According to PBEsol on r²SCAN+rVV10 geometries, a shorted capacitor of polar (Pca21) Hf0.5Zr0.5O2 (001) on Ti-ended TiN(111) and under W(110) (8 cation planes thick, ordered alloy, rock-salt TiN and bcc W strained to fit the film, abrupt single-domain model, polarization counted from cubic fluorite, at the bottom electrode) (remark: the same calculation in r2SCAN+rVV10 missed its lab check; includes any change in the interface's bonding) has a change in the electron barrier on polarization switching (pointing away from the electrode minus toward it) of 0.52 eV.